First-principles data

DFT-r2SCAN run on MgHg2Se3 (space group P-3m1) finished: E_f = -0.50 eV per atom
DFT-r2SCAN run on yttrium vanadium oxide YV2O6 (space group P-31m, #162) finished: E_f = -3.00 eV per atom